Calculated properties

InAu₂SnBi (010) in C2/m (4.4 Å thin film) was studied in PBEsol, where its workfunction equals 4.0 eV.
MgAu₆Zn₅ (001) in Immm (19.7 Å thin film) was studied in r²SCAN, where its workfunction equals 4.8 eV.
The (001) surface of CaCu4P2 in P42/mnm (7.5 Å film) was studied in PBEsol, where its workfunction equals 4.4 eV.
Within r2SCAN+D3(BJ), the (110) surface of Ag4Cu in P4/mmm (8.1 Å film) is found to have a workfunction of 4.3 eV.
Within r²SCAN, Ba₂Sr₃Pd (100) in Immm (8.8 Å thin film) is found to have a workfunction of 2.5 eV.
Within PBEsol, the (010) surface of Hf3Ti2In in Cmmm (6.6 Å film) is found to have a workfunction of 4.0 eV.
Zr₄CoPt (100) in I422 (6.5 Å thin film) was studied in r2SCAN+rVV10, where its workfunction equals 3.1 eV.
Within HSE06, Mg₃Au₂In (110) in Pmc2₁ (11.9 Å thin film) is found to have a workfunction of 3.8 eV.
The (100) surface of Th2Pd2In in P4/mbm (7.8 Å film) was studied in PBEsol, where its workfunction equals 3.3 eV.
K₅CuSb₂ (10-10) in R-3m (5.1 Å thin film) was studied in PBEsol, where its workfunction equals 1.9 eV.
Ti₂SnN (11-20) in R3m (4.6 Å thin film) was studied in LDA, where its workfunction equals 3.6 eV.
Within vdW-DF-cx, Na₂IrO₄ (001) in C2/m (5.2 Å thin film) is found to have a workfunction of 4.2 eV.
The (110) surface of AuCu4 in I4/m (12.4 Å film) was studied in HSE06, where its workfunction equals 4.2 eV.
Within r2SCAN+D4, SrZn₂Al₅ (010) in Immm (14.6 Å thin film) is found to have a workfunction of 4.0 eV.
Mg₃Ir₂RhGa₃ (10-10) in P-62m (18.8 Å thin film) was studied in r²SCAN, where its workfunction equals 4.2 eV.
Within SCAN+rVV10, a (001)-cut slab of TbScGe (≈8 Å thick, Tb → Lu substitution at the outermost Tb sites) is found to have a workfunction of 2.8 eV.
Au₃Ag₅ (100) in I-4m2 (10.2 Å thin film) was studied in r²SCAN, where its workfunction equals 4.5 eV.
Ti₂NbMoC₄ (11-20) in R-3m (4.6 Å thin film) was studied in LDA, where its workfunction equals 4.1 eV.
SrMg₂AuGa (100) in I4mm (8.9 Å thin film) was studied in TM, where its workfunction equals 3.4 eV.
Ir₃Cu₄Al₃ (100) in P2/m (11.3 Å thin film) was studied in HSE06, where its workfunction equals 4.6 eV.
Within PBEsol, Cu₂P (111) in Fm-3m (9.4 Å thin film) is found to have a workfunction of 4.6 eV.
MgZr (100) in P4/nmm (9.2 Å thin film) was studied in HSE06, where its workfunction equals 3.3 eV.
Within HSE06, a (001) film of MgScPt (about 8 Å thick (on the ordered crystal's own axes)) is found to have a workfunction of 3.4 eV.
Within HSE06, ScHfN₂ (11-20) in R-3m (6.3 Å thin film) is found to have a workfunction of 3.0 eV.
Within r²SCAN, the (110) surface of YHf4Ru5 in P4/mmm (9.1 Å film) is found to have a workfunction of 4.2 eV.
Mn₂Ni₄Zn₃ (110) in C2/m (9.9 Å thin film) was studied in HSEsol, where its workfunction equals 4.2 eV.
Hf₄C₂SbAs (11-20) in P-6m2 (8.4 Å thin film) was studied in PBEsol, where its workfunction equals 3.9 eV.
The (110) surface of Mg3ZnIn2 in P4/mmm (8.9 Å film) was studied in mTASK, where its workfunction equals 3.5 eV.
Within HSE06, the (11-20) surface of Ti2Ir3Sn2 in R3m (11.0 Å film) is found to have a workfunction of 4.3 eV.
Within PBEsol, a (110) film of Ca5Zn4Ge (about 10 Å thick (on the ordered crystal's own axes)) is found to have a workfunction of 3.1 eV.
Within r²SCAN, Pd₅Sn (110) in C2/m (10.8 Å thin film) is found to have a workfunction of 4.7 eV.
Within r²SCAN, the (100) surface of YScAs in P4/nmm (12.2 Å film) is found to have a workfunction of 3.4 eV.